Calculated properties

gas-phase conversion of SiF4 to SiF3OCHO via protonolysis by HCOOH with release of HF by r2SCAN-D4//ωB97X-D3(BJ) (remark: the same calculation in ωB97M-V missed its lab check on activation energies; the saddle lies below the separated products) → activation enthalpy at 298 K (from separated reactants, singlet path) 35.6 kJ/mol
(101)-oriented α-cristobalite SiO2 with 2.4 O–TMS and 2.4 OH surface groups per 100 Å², band of the bend of OH bonded to Si (mixed with the rock of CH3 bonded to Si; Si-O stretch of OH bonded to Si; 2 modes per cell), 1.6 nm² cell by rev-vdW-DF2 (remark: not checked against measurements; one of several forms of this termination; less sure, as it couples to atoms that were held) → infrared intensity (per cell, field normal to the surface) 11 km/mol
rutile cell of 16 TiO2 formula units with 2 Ti replaced with Y and 1 O atom removed, lowest arrangement found, stress-free, space group P1, the ideal rutile cell's axes a ≤ b by r2SCAN+rVV10 (remark: this method missed its lab check; the rutile cell is partly reconstructed; the rutile cell can't hold a distortion that may lower it; the cell is polar, so this may be a frozen ferroelectric's response; undoped rutile TiO2 comes out much too soft) → soft-mode frequency along a 74 cm-1, soft-mode frequency along b 74 cm-1, soft-mode frequency along c 60 cm-1, soft-mode share of the ionic permittivity along a 0.09, soft-mode share of the ionic permittivity along b 0.16, soft-mode share of the ionic permittivity along c 0.40
gaseous B(AsH3), name: (arsine)boron by ωB97X-D3(BJ) → zero-point energy 0.641 eV, lowest harmonic wavenumber 159 cm-1, highest harmonic wavenumber 2324 cm-1